First-principles data

rock salt ZrC [Fm3̄m, No. 225] (at a pressure of 2 GPa) was studied in DFT (r2SCAN) (remark: without LO-TO splitting), where its highest-frequency Γ mode without LO–TO splitting equals 413 cm-1. Experimentally, ZrC (Fm-3m) at ambient pressure has a zone-centre TO phonon of 13 THz (zone-centre optical mode, TO and LO not distinguished).

Within HSE06@PBE, layered LiRhO2 [R-3m] is found to have a theoretical direct gap E_g,dir of 3.341 eV.

rhombohedral Sr₃Ga₃SiGe₂H₃ [R3, No. 146] was studied in DFT (LDA), where its cell volume per atom equals 17.7 Å3/atom.

Within DFT (LDA), B1 CdTe is found to have an aggregate compressional wave velocity V_P of 3.558 km s⁻¹, a shear sound speed (polycrystalline) of 1.835 km s⁻¹ and an elastic Debye temperature θ_D of 204.8 K. As measured, CdTe (F-43m) has a Debye temperature of 160 K (calorimetric, limit T to 0 K). As measured, CdTe (zincblende, F-43m) has a longitudinal speed of sound of 3.35 km/s and a transverse speed of sound of 1.7 km/s (300 K).